PBEsol run on HfTiN2 (P4/mmm) finished: ΘD (elastic) = 636.7 K
GFN1-xTB (tight binding) run on Al4PAs3 (Cm) finished: ΘD (elastic) = 353.2 K
PBEsol run on AlGa2NAs2 (P3m1) finished: ΘD (elastic) = 351.6 K
SevenNet-0 (machine-learned potential) run on Na3InO2 (Pmmm) finished: ΘD (elastic) = 302.5 K